{"formula": "Ca2MgZnAs2Cl2", "sg": "P3m1", "case": "light: 450, lifetime: 1, gap: G0W0, bands: semilocal", "xc": "a photovoltaic cell's simulation (drift-diffusion, with G0W0's gap and AMSET on r2SCAN's bands)", "PCE under a 450 nm laser [%]": 65.6, "open-circuit voltage (V_OC) at a laser wavelength of 450 nm [V]": 2.14, "short-circuit responsivity under a 450 nm laser [mA/W]": 346, "fill factor under 450 nm laser illumination [%]": 89}
{"formula": "Pb5SnO8", "sg": "P2/m", "case": "light: 450, lifetime: 1, gap: HSE06, bands: semilocal", "xc": "a photovoltaic cell's simulation (drift-diffusion, with HSE06's gap and AMSET on r2SCAN's bands)", "PCE under a 450 nm laser [%]": 55.0, "open-circuit voltage (V_OC) at a laser wavelength of 450 nm [V]": 1.89, "short-circuit responsivity under a 450 nm laser [mA/W]": 351, "fill factor under 450 nm laser illumination [%]": 83}